compound; symmetry; functional; remark; top zone-centre optical mode [cm^-1]
Cr5Mn; C2/m; PET-OMat-S (machine-learned potential); without LO-TO splitting; 329
BaHfAs2; R-3m; PET-OMat-S (machine-learned potential); without LO-TO splitting; 190
Ba4SbTe2Cl; I4/mmm; DFT (PBEsol); without LO-TO splitting; 113
Re2SSe2Te; P-1; PET-OMat-S+D3(BJ) (machine-learned potential); without LO-TO splitting; 440
RuCo5Al6; Cmmm; SevenNet-0 (machine-learned potential); without LO-TO splitting; 357
Sr2AsCl; R-3m; DFT (PBEsol); without LO-TO splitting; 165
Mg2Pt3Al; Cmmm; DFT (PBEsol); without LO-TO splitting; 360
Ti4CrN5; I4/mmm; DFT (PBEsol); "not the ground state; without LO-TO splitting"; 615
Ag2Cu7; R-3; EAM (force field); without LO-TO splitting; 245
Sc3CAs; Cmcm; DFT (PBEsol); without LO-TO splitting; 517
Ca2Rh6B; Fm-3m; PET-OMAD-S (machine-learned potential); without LO-TO splitting; 559
RuCo2GeSi2; P4mm; DFT (PBEsol); without LO-TO splitting; 396